Simulation summary

Ca3LaSn12 in P4/mmm, neutral N interstitial, 32-atom cell by optB88-vdW -> D(E) averaged from about 0.4 eV below to about 0.4 eV above E_F 0.458 states/eV per atom
Pd3NiSn6 in P21/c, neutral Sn vacancy (next to 1 Ni, 4 Pd and 4 Sn), 40-atom cell by HISS -> D(E) averaged from about 0.4 eV below to about 0.4 eV above E_F 0.334 states/eV per atom
Al5RuW2 in P4/mmm, No. 123 by LDA -> D(E) averaged from about 0.4 eV below to about 0.4 eV above E_F 0.605 states/eV per atom
Sb3Sc4Te in Cmmm, No. 65 by WC -> D(E) averaged from about 0.4 eV below to about 0.4 eV above E_F 0.364 states/eV per atom
CGe3Si6 in Imm2, No. 44, neutral germanium monovacancy (site 3 of 3), supercell of 50 atoms by HSE06 (remark: doubtful: the average over energy may be far from the value at the Fermi level itself, and can even change the other way) -> D(E) averaged from about 0.4 eV below to about 0.4 eV above E_F 0.018 states/eV per atom
GaIr2Zn in Fm-3m, No. 225, indium-on-gallium substitution, sublattice concentration 1/8 by TM -> D(E) averaged from about 0.4 eV below to about 0.4 eV above E_F 0.314 states/eV per atom
Al4IrPt3Sr2 in P-4m2, No. 115 by r2SCAN+SOC -> D(E) averaged from about 0.4 eV below to about 0.4 eV above E_F 0.417 states/eV per atom
Pd2Pt2Ni4SiGe3 in Pm by PBEsol -> D(E) averaged from about 0.4 eV below to about 0.4 eV above E_F 0.233 states/eV per atom, formation energy referenced to the P21/m phases of PdPtNi2Ge2 and PdPtNi2Si2 -2.626 meV/atom
AlB2-type yttrium diboride in P6/mmm, No. 191, gallium-on-boron substitution, sublattice concentration 1/16 by r²SCAN -> D(E) averaged from about 0.4 eV below to about 0.4 eV above E_F 0.299 states/eV per atom
RuCo4Al2Si3 in Amm2 by MS-B86bl -> D(E) averaged from about 0.4 eV below to about 0.4 eV above E_F 0.239 states/eV per atom, degree of spin polarisation around E_F 50.33 %, maximum site-projected spin moment 0.796 μB
Fe2Ni3Pd3 in Pmmm, No. 47 by r²SCAN -> D(E) averaged from about 0.4 eV below to about 0.4 eV above E_F 0.644 states/eV per atom, degree of spin polarisation around E_F -61.92 %, maximum site-projected spin moment 3.425 μB
Al2Au2Sr in P4/nmm, No. 129, neutral aluminum-on-gold antisite (5-fold site), supercell of 40 atoms by r²SCAN -> D(E) averaged from about 0.4 eV below to about 0.4 eV above E_F 0.420 states/eV per atom